DFT results

alpha-cristobalite SiO2 (101) surface carrying 4.9 × 10¹⁴ single silanols/cm², band of the symmetric Si-C stretch of CH3 bonded to Si (one mode per cell) at the reacting site after the step Hf-O-H* + SiMe3(NMe2) → Hf-O-SiMe3* + HNMe2 (earlier: HfCl4 binds at O-H and loses Cl as HCl, then H2O replaces the grafted group's Cl with OH, releasing HCl (three times)), cell area 1.6 nm² by rev-vdW-DF2 (remark: such values missed their lab check in r2SCAN+rVV10; another conformer than in r2SCAN+rVV10; the product may have lower forms) => vibrational frequency in the harmonic approximation 617 cm^-1
amorphous InGaZnO4 surface carrying 6.9 × 10¹⁴ OH/cm², band of the skeletal bend at C bonded to three C and N (mixed with the rock of CH3 bonded to C; the 2nd highest in wavenumber of 3 such; one mode per cell) at the reacting site before the step O-H* + O-SiH2(NHtBu)* → (O)2SiH2* + tBuNH2 (earlier: SiH2(NHtBu)2 binds at O-H and loses NHtBu as tBuNH2), cell area 1.2 nm² by rev-vdW-DF2 (remark: such values missed their lab check in r2SCAN+rVV10; one small patch, and a learned potential made the glass) => vibrational frequency in the harmonic approximation 390 cm^-1
zinc-blende GaAs in F-43m, B on Ga's site next to Cu on Ga's site, charge -1, Cs symmetry, local vibrational mode: the highest of 3 by RPBE at r2SCAN's lattice => harmonic vibrational frequency (64-site supercell, single k-point) 549 cm^-1
Ir(111) (clean), band of the bend of CH bonded to two C, Ir and Ru (the 3rd highest in wavenumber of 3 such; 2 modes per cell) at the reacting site after the step Ru(EtCp)2 → C14H17Ru* + H* (Ru(EtCp)2 dissociates at a C-H bond of an ethyl's CH3), cell area 1.0 nm² by PBEsol (remark: such values missed their lab check in r2SCAN+rVV10; the product may have lower forms) => intensity-weighted band center in the harmonic approximation 502 cm^-1
wurtzite GaN in P63mc, Fe on Ga's site next to Mg on Ga's site, charge 0, Cs symmetry, local vibrational mode: the 3rd highest of 3, in a phonon gap by HSE06 at r2SCAN's lattice (remark: its lab check passed, but had no case like this) => vibrational frequency in the harmonic approximation 362 cm^-1
β-Si3N4(10-10) covered with NH2 (4.5 nm⁻²) and NH (4.5 nm⁻²), band of the symmetric N-H stretch of NH2 bonded to Si (2 modes per cell) at the reacting site after the step N-H* + HfCl4 → N-HfCl3* + HCl, cell area 1.3 nm² by r2SCAN+rVV10 (remark: such values missed their lab check in r2SCAN+rVV10; the product may have lower forms) => intensity-weighted band center in the harmonic approximation 3517 cm^-1, ν_anh (Morse estimate) 3359 cm^-1, harmonic frequency of the deuterated isotopologue (D replacing H) 2543 cm^-1
aminated m-HfO2(001) carrying 3.8 μ2-NH2 and 3.8 μ2-OH per nm², band of the O-H stretch of hydrogen-bonded OH bonded to two Hf (3 modes per cell) at the reacting site before the step N-H* + MoO2Cl2 → N-MoO2Cl* + HCl, cell area 1.1 nm² by r2SCAN+rVV10 (remark: such values missed their lab check in r2SCAN+rVV10) => intensity-weighted band center in the harmonic approximation 3069 cm^-1, harmonic frequency of the deuterated isotopologue (D replacing H) 2240 cm^-1
zinc-blende indium(III) phosphide, phosphorus-on-indium antisite defect (P(In)), charge +1, Td symmetry, local vibrational mode: the 2nd highest of 4, mostly of atoms other than the defect's P, 3-fold degenerate, in a phonon gap by PBEsol at r2SCAN's lattice (remark: its lab check passed, but had no case like this; the structure changed as it relaxed; the cell may be too small) => harmonic vibrational frequency (64-site supercell, single k-point) 268 cm^-1
Ru(0001) (clean), band of the C-H stretch of CH bonded to two C and Ru (7 modes per cell) at the reacting site after the step RuCp2 → C10H9Ru* + H* (RuCp2 dissociates at a C-H bond of a ring), cell area 1.0 nm² by rev-vdW-DF2 (remark: such values missed their lab check in r2SCAN+rVV10; the product may have lower forms) => intensity-weighted band center in the harmonic approximation 3140 cm^-1
theta-aluminium oxide in No. 12, silicon-gallium pair (Si(Al)–Ga(Al)), charge -1, C1 symmetry, local vibrational mode: the only one, mainly a stretch of O-Si by HSE06 at r2SCAN's lattice (remark: its lab check passed, but had no case like this) => vibrational frequency in the harmonic approximation 1052 cm^-1
Si(111) with each topmost Si atom capped by a single OH group, band of the Si-O stretch of O bonded to Mo and Si (mixed with the Mo-O stretch of O bonded to Mo and Si; motion of the slab's own bonds; one mode per cell) at the reacting site after the step O-H* + MoO2Cl2 → O-MoO2Cl* + HCl, cell area 1.2 nm² by PBEsol (remark: an idealized termination; the product may have lower forms) => vibrational frequency in the harmonic approximation 492 cm^-1
hexagonal lanthanum(III) oxide in No. 164, aluminum-aluminum pair (Al(La)–Al(La)), charge 0, Ci but nearly C2h symmetry, local vibrational mode: the 2nd highest of 7 by RPBE at r2SCAN's lattice (remark: its lab check passed, but had no case like this) => vibrational frequency in the harmonic approximation 705 cm^-1
Si0.5Ge0.5(100) in which the dimer Si carries OH and the dimer Ge carries H, alternating sides along the row, band of the bend of GeH bonded to three Si (2 modes per cell) at the reacting site before the step O-H* + HfCl4 → O-HfCl3* + HCl, cell area 1.2 nm² by r2SCAN+rVV10 (remark: one random arrangement of the alloy) => intensity-weighted band center in the harmonic approximation 566 cm^-1, harmonic frequency of the deuterated isotopologue (D replacing H) 405 cm^-1
Mo(110)-(2×1)-O surface, 0.5 ML O in threefold hollows, band of the bend of OH bonded to three Mo (mixed with the Mo-O stretch of OH bonded to three Mo; the lower in wavenumber of 2 such; one mode per cell) at the reacting site after the step H2O → OH* + H* (H2O dissociates at a bond to H), cell area 1.1 nm² by r2SCAN+rVV10 (remark: such values missed their lab check in r2SCAN+rVV10; the product may have lower forms) => vibrational frequency in the harmonic approximation 593 cm^-1, harmonic frequency of the deuterated isotopologue (D replacing H) 485 cm^-1